Calculated properties

uncovered Rh(111) surface, reaction AlHMe2 → AlMe2* + H* (dissociative adsorption), 0.99 nm² simulation cell
functional: r2SCAN+rVV10
remark: r2SCAN+rVV10's magnetism here may be an artefact; the saddle covers only a later part of the step
d(Al–H) at the TS (bond cleaved): 2.45 angstrom
lower bound on ν_imag at the transition state: 397 1/cm